formula, symmetry, case, functional, remark, activation energy of diffusion at a fixed vacancy concentration [eV]
VN, P-6m2, "Pd migration by the vacancy mechanism, on N's site, paired with a vacancy of N", PBEsol on r2SCAN geometries, the same calculation in r2SCAN missed its lab check; an upper bound, 2.24
ZrN, #225, "iron diffusing by the vacancy mechanism, on Zr's site, paired with a vacancy of Zr", PBEsol on r2SCAN geometries, the same calculation in r2SCAN missed its lab check, 2.90
NbC, #225, "scandium diffusing by the vacancy mechanism, on Nb's site, paired with a vacancy of Nb", optB86b-vdW on r2SCAN geometries, the same calculation in r2SCAN missed its lab check, 5.30
V2N, #162, "manganese diffusing by the vacancy mechanism, on V's site, paired with a vacancy of V", PBEsol on r2SCAN geometries, the same calculation in r2SCAN missed its lab check, 2.08
Ni3Si, #221, "sodium diffusing by the vacancy mechanism, on Ni's site, paired with a vacancy of Ni", optB86b-vdW on r2SCAN geometries, the same calculation in r2SCAN missed its lab check; an upper bound, 0.72
ZrB2, #191, "vanadium diffusing by the vacancy mechanism, on Zr's site, paired with a vacancy of Zr", PBEsol on r2SCAN geometries, the same calculation in r2SCAN missed its lab check; may not be converged with the cell's size, 5.40